- MgPt$_5$Sb (P4/mmm): r²SCAN B$_0$ 189 GPa
- Ca$_6$TiO$_8$ (Fm-3m): DD-r2SCANH DD-r2SCANH minimum direct gap minus fundamental gap 0.00 eV
- CaCd2Sb2 (P-3m1): the study of doping limits (r2SCAN+rVV10, against HSE06's band edges) CBM energy minus n-type Fermi-level pinning energy 0.15 eV, p-type Fermi level limit above E$_v$ -0.73 eV, lower of the n-type and p-type doping limits -0.73 eV
- K$_2$Zn$_2$O$_3$ (P2$_1$/c): HSE computed band-gap energy 3.1 eV